First-principles data

We ran PBEsol on ordered Hf<sub>0.5</sub>Zr<sub>0.5</sub>GeO<sub>4</sub> (P2) (+1% equibiaxial strain in (100), other strain components zero) and found that its E<sub>strained</sub> − E<sub>unstrained</sub> is 2.926 meV/atom and its mean in-plane stress σ<sub>∥</sub> (positive = tensile) is 3.768 GPa. When a two-dimensional crystal of Sn<sub>3</sub>CuO<sub>4</sub> (uniaxial strain of +6% in the sheet plane, transverse to the shortest primitive vector) is calculated with MACE-MPA-0 (machine-learned potential), the E<sub>strained</sub> − E<sub>unstrained</sub> is 22.57 meV/atom and the uniaxial membrane stress (negative in compression) is 3.167 N/m. We ran PBE on FeBi<sub>2</sub>ScO<sub>6</sub> (R3) and found that its mass per unit volume is 7.520 g/cm^3, its ⟨d<sub>NN</sub>⟩ is 2.071 angstrom, its cell length a is 5.712 angstrom, its unit cell dimension c is 14.41 angstrom and its mean Sc-site bond distance (CN = 6) is 2.140 angstrom. We ran LDA (VWN) on Fe2Pt3Ni3 (P4mm) and found that its DOS near E<sub>F</sub> (about ±0.2 eV) is 0.983 states/eV per atom, its near-E<sub>F</sub> spin polarization is -53.51 % and its largest on-site spin moment is 2.936 μ_B. We ran PBE on HfGeSi<sub>4</sub>N<sub>8</sub> (I-4) and found that its cell length a is 6.792 angstrom, its unit cell dimension c is 6.696 angstrom, its mass per unit volume is 5.112 g/cm^3 and its ⟨d<sub>NN</sub>⟩ is 1.782 angstrom. We ran PBE on W2MoGeSi5 (Cm) (+1.5% biaxial strain in the (001) plane, other dimensions held) and found that its E<sub>strained</sub> − E<sub>unstrained</sub> is 9.660 meV/atom and its mean in-plane stress σ<sub>∥</sub> (positive = tensile) is 7.269 GPa. We ran SevenNet-l3i5 (machine-learned potential) on ordered Zr<sub>0.4</sub>Ti<sub>0.6</sub>N (C2/m) (uniaxial strain ∥ [001]: +2.4%, transverse dimensions constant) and found that its E<sub>strained</sub> − E<sub>unstrained</sub> is 7.341 meV/atom and its σ<sub>uniaxial</sub> (tensile > 0) is 8.999 GPa. We ran PET-OMAD-S (machine-learned potential) on SnGe<sub>2</sub>SeTe<sub>2</sub> (P3m1) (+1.5% equibiaxial strain in (0001), other strain components zero) and found that its E<sub>strained</sub> − E<sub>unstrained</sub> is 3.556 meV/atom and its mean in-plane stress σ<sub>∥</sub> (positive = tensile) is 1.446 GPa. We ran PW91 on ordered In<sub>0.5</sub>Al<sub>0.5</sub>Sb (R3m) and found that its volume per atom is 32.8 Å3/atom. We ran PBEsol on a sheet of PbSe (+1% uniaxial strain in its plane, at right angles to a shortest lattice vector, other dimensions held) and found that its computed minimum direct energy gap is 1.154 eV. When MoSTe (P-3m1) (-1.5% biaxial strain in the (0001) plane) is calculated with PBE+D3(BJ), the cell length a is 3.269 angstrom, the unit cell dimension c is 13.01 angstrom, the mass per unit volume is 7.048 g/cm^3, the ⟨d<sub>NN</sub>⟩ is 2.506 angstrom, the smallest first-neighbour distance of sulfur is 2.407 angstrom and the maximum first-shell S–neighbour separation r<sub>max</sub> is 2.407 angstrom. We ran r²SCAN+rVV10 on ordered Zr<sub>0.25</sub>Ti<sub>0.75</sub>O<sub>2</sub> (C222) (uniaxial strain ε = +1% along [010]) and found that its volume per atom is 12.1 Å3/atom.